compound	symmetry	system	functional	d_min(N–Te), q = 0 [Å]	d_min(N–Te), q = -1 [Å]
rhombohedral Bi2Te3	R-3m	interstitial N	DD-RSH-CAM	1.99	2.06